According to GGA-PBE, Ba3SrHg2Bi4 (space group Cm) (remark: doubtful: it includes the strain energy of another functional's geometry) has an energy of mixing from Ba2HgBi2 and Sr2HgBi2 in the Ibam structure of 5.736 meV/atom. According to WC, intermetallic Au$_2$Cu(0001) surface (space group P$\bar{3}$m1, No. 164) (6.7 Å film) (remark: doubtful: it includes the strain energy of another functional's geometry) has a surface energy of 0.9 J/m². According to PET-OMat-S (machine-learned potential), the (001) surface of indium tungsten oxide In$_2$WO$_6$ (space group P4$_2$/mnm, No. 136) (9.6 Å film) has a surface energy of 1.1 J/m². According to SevenNet-0 (machine-learned potential), Cu2InAlO4 (space group R-3m) has a shear modulus (Hill average) of 37.47 GPa, a Young's modulus (Hill average) of 103.1 GPa, an elastic constant C11 of 164.5 GPa, an elastic constant C12 of 84.89 GPa, an elastic constant C13 of 107.3 GPa and an elastic constant C33 of 451.2 GPa. At the HSE06@PBE level, ordered Cd$_{0.5}$Hg$_{0.5}$S(100) surface (space group Pmn2$_1$, No. 31) (6.2 Å film) shows an ionization potential of 6.5 eV. At the HSEsol level, C40 tungsten disilicide(11$\bar{2}$0) surface (5.3 Å film) shows a calculated band gap of 0.0 eV. Experimentally, WSi2 (hexagonal, P6222) has a band gap of 0.4 eV (film, from temperature dependence of resistivity, resistivity versus temperature). According to GGA-PBEsol, the (001) surface of LiAgF4 (space group P21/c) (12.1 Å film) has a mean distance to the nearest neighbour of 1.891 Å, a distance between the film's outermost nuclei of 10.44 Å and a shortest distance between two atoms of 1.797 Å. According to MACE-MPA-0 (machine-learned potential), hcp copper(0001) surface (10.3 Å film) has a surface energy of 1.2 J/m². When Cu (Fm-3m) is measured, the mean surface energy is 1.67 J/m² (near melting point). According to HSE, the (11-20) surface of Al5As4Sb (space group R3m) (6.1 Å film) (remark: doubtful: the step to a band edge, which was taken from another method's bands, may not hold here) has a calculated smallest direct gap of 0.632 eV. At the HSE level, Mg$_{Al}$ (4-fold site) in Al$_2$NP (space group P3m1, No. 156) (under +1% of biaxial strain in the (0001) plane (on the ordered crystal's own axes), 1 in 18) (remark: doubtful) shows a net spin moment of the cell of 0.007 μB and a largest spin moment on one atom of 0.001 μB. At the GGA-PBE level, ordered Hf$_{0.5}$Ti$_{0.5}$GeSi(110) surface (space group F222, No. 22) (8.7 Å film) shows a mean distance to the nearest neighbour of 2.592 Å, a distance between the film's outermost nuclei of 7.727 Å and a shortest distance between two atoms of 2.543 Å. At the HSE06@PBE level, the (11-20) surface of InGaS3 (space group R3c) (9.5 Å film) shows an electron affinity of 5.2 eV.